Simulation summary

A defect pair of substitutional F on the O site and a Si-site vacancy (FO–VSi) in α-quartz SiO2 (No. 154) (charge 0, C1 symmetry) was studied in r2SCAN meta-GGA, where its length of the defect's F-Si bond equals 1.569 Å, its O–O bond length at the defect equals 1.478 Å and its total spin magnetic moment equals 1 μB.
Te on Si's site next to interstitial F in diamond cubic Si (Fd-3m) (charge +1, C3v symmetry) was studied in RPBE at r²SCAN's lattice, where its F-Si bond distance at the defect in the 64-site cell with one k-point equals 1.744 Å.